compound & system & method & remark & E(+2/0) − E$_{V}$, with E$_{V}$ of amorphous Al$_{2}$O$_{3}$ [eV] \\
\hline
O-vacancy defect near the interface of an amorphous Al$_{2}$O$_{3}$ film on amorphous SiO$_{2}$ & within a-Al$_{2}$O$_{3}$, 1.2 Å beyond interface 1, first shell of 3 Al & HISS & one site in one model; a nearby site is lower; a lower state of another sort isn't counted; includes a wider rearrangement of the stack; a lower structure may be missing; the same calculation in HSE06 missed its lab check & 4.29 \\